compound, method, remark, segregation energy from the same defect in bulk NiSi (negative if bound) [eV]
diffusion of the pair of substitutional S and a vacancy on Si sites along the (110) twin boundary in MnP-type NiSi, DFT-r2SCAN, not checked against measurements, -0.91